First-principles data

We ran PBEsol on IrAg₇ (space group Fm3̄m) ((001) plane strained biaxially by +1.5%) and found that its mean density of states in a window of roughly ±0.2 eV centred on EF is 0.409 states/eV per atom, its elastic strain energy is 2.287 meV per atom and its avg. in-plane stress (+ = tension) is 1.417 GPa.
We ran PBEsol on MgPd₂In (space group Fm3̄m) (in the TiPd₂In lattice) and found that its mean density of states in a window of roughly ±0.2 eV centred on EF is 0.374 states/eV per atom and its mean carrier speed at the Fermi energy is 9.576 10⁵ m/s.